Calculated properties

When BaIrSb [P213] is calculated with r²SCAN+rVV10, the Bader volume averaged over Ba sites is 28.2 Å³, the Bader volume averaged over Ir sites is 29.9 Å³ and the Bader volume averaged over Sb sites is 28.5 Å³.
We ran r²SCAN+U on SrFeRhO6 [P312] and found that its Bader volume averaged over Sr sites is 17.5 Å³, its Bader volume averaged over Fe sites is 6.3 Å³, its Bader volume averaged over Rh sites is 10.2 Å³ and its Bader volume averaged over O sites is 14.0 Å³.
When RbHg2F8 [P-1] is calculated with DFT-r2SCAN, the Bader volume averaged over Rb sites is 26.3 Å³, the Bader volume averaged over Hg sites is 15.6 Å³ and the Bader volume averaged over F sites is 14.6 Å³.
We ran DFT-r2SCAN on Sr₅V₃O₁₃ [P6₃/m] and found that its Bader volume averaged over Sr sites is 17.1 Å³, its Bader volume averaged over V sites is 7.5 Å³ and its Bader volume averaged over O sites is 16.8 Å³.
When HfTaMo [Amm2] is calculated with DFT-r2SCAN, the Bader volume averaged over Hf sites is 15.7 Å³, the Bader volume averaged over Ta sites is 20.1 Å³ and the Bader volume averaged over Mo sites is 20.6 Å³.
When Ca₃Sn₄ [Immm] is calculated with DFT-r2SCAN, the Bader volume averaged over Ca sites is 16.3 Å³ and the Bader volume averaged over Sn sites is 41.4 Å³.
When SrCaHfTiO₆ [F-43m] is calculated with DFT-r2SCAN, the Bader volume averaged over Sr sites is 16.2 Å³, the Bader volume averaged over Ca sites is 13.1 Å³, the Bader volume averaged over Hf sites is 9.4 Å³, the Bader volume averaged over Ti sites is 6.5 Å³ and the Bader volume averaged over O sites is 13.6 Å³.
We ran DFT-r2SCAN on TiV₂B₆ [P6/mmm] and found that its Bader volume averaged over Ti sites is 7.9 Å³, its Bader volume averaged over V sites is 8.2 Å³ and its Bader volume averaged over B sites is 7.9 Å³.
We ran r²SCAN+rVV10 on SrCaPb₂Br₈ [P2/m] and found that its Bader volume averaged over Sr sites is 19.7 Å³, its Bader volume averaged over Ca sites is 13.9 Å³, its Bader volume averaged over Pb sites is 25.3 Å³ and its Bader volume averaged over Br sites is 41.7 Å³.
When Hf₅Sb₉ [P4/n] is calculated with DFT-r2SCAN, the Bader volume averaged over Hf sites is 15.7 Å³ and the Bader volume averaged over Sb sites is 28.8 Å³.
When YAgAuZn [F-43m] is calculated with DFT-r2SCAN, the Bader volume averaged over Y sites is 14.8 Å³, the Bader volume averaged over Ag sites is 20.0 Å³, the Bader volume averaged over Au sites is 24.9 Å³ and the Bader volume averaged over Zn sites is 18.1 Å³.
When Cu2SnTe3 [Fdd2] is calculated with r²SCAN+rVV10, the Bader volume averaged over Cu sites is 17.0 Å³, the Bader volume averaged over Sn sites is 26.6 Å³ and the Bader volume averaged over Te sites is 36.3 Å³.
When NpSn₃ [Pm-3m] is calculated with DFT-r2SCAN, the Bader volume averaged over Np sites is 22.9 Å³ and the Bader volume averaged over Sn sites is 26.6 Å³.
When CaTa6C3S6 [C2/m] is calculated with DFT-r2SCAN, the Bader volume averaged over Ca sites is 14.0 Å³, the Bader volume averaged over Ta sites is 11.6 Å³, the Bader volume averaged over C sites is 11.9 Å³ and the Bader volume averaged over S sites is 25.7 Å³.
When Rb₃BeH₅ [I4/mcm] is calculated with DFT-r2SCAN, the Bader volume averaged over Rb sites is 28.5 Å³, the Bader volume averaged over Be sites is 2.3 Å³ and the Bader volume averaged over H sites is 15.5 Å³.
When Fr₂TiF₆ [P-3m1] is calculated with r²SCAN+U, the Bader volume averaged over Fr sites is 37.6 Å³, the Bader volume averaged over Ti sites is 6.5 Å³ and the Bader volume averaged over F sites is 15.8 Å³.
We ran DFT-r2SCAN on Sc₃MnCo₈ [R3m] and found that its Bader volume averaged over Sc sites is 10.5 Å³, its Bader volume averaged over Mn sites is 13.4 Å³ and its Bader volume averaged over Co sites is 14.4 Å³.
When Yb₂CdPb [Fm-3m] is calculated with DFT-r2SCAN, the Bader volume averaged over Yb sites is 19.1 Å³, the Bader volume averaged over Cd sites is 31.7 Å³ and the Bader volume averaged over Pb sites is 39.4 Å³.
We ran r²SCAN+rVV10 on Y₆PdTe₂ [P-62m] and found that its Bader volume averaged over Y sites is 21.4 Å³, its Bader volume averaged over Pd sites is 35.0 Å³ and its Bader volume averaged over Te sites is 39.5 Å³.
When Pb₂In(PO₄)(P₂O₇) [P2₁/c] is calculated with DFT-r2SCAN, the Bader volume averaged over Pb sites is 21.9 Å³, the Bader volume averaged over In sites is 11.3 Å³, the Bader volume averaged over P sites is 2.8 Å³ and the Bader volume averaged over O sites is 15.3 Å³.
We ran DFT-r2SCAN on La₃NiPt₂ [Pnma] and found that its Bader volume averaged over La sites is 23.7 Å³, its Bader volume averaged over Ni sites is 17.5 Å³ and its Bader volume averaged over Pt sites is 30.6 Å³.
We ran r²SCAN+rVV10 on BaGaAs [P3m1] and found that its Bader volume averaged over Ba sites is 28.1 Å³, its Bader volume averaged over Ga sites is 23.3 Å³ and its Bader volume averaged over As sites is 33.1 Å³.
We ran DFT-r2SCAN on YHf₄Ru₅ [P4/mmm] and found that its Bader volume averaged over Y sites is 14.1 Å³, its Bader volume averaged over Hf sites is 12.9 Å³ and its Bader volume averaged over Ru sites is 21.7 Å³.
We ran DFT-r2SCAN on calcium tantalum oxynitride [Pmc2₁] and found that its Bader volume averaged over Ca sites is 11.6 Å³, its Bader volume averaged over Ta sites is 9.4 Å³, its Bader volume averaged over O sites is 13.0 Å³ and its Bader volume averaged over N sites is 14.3 Å³.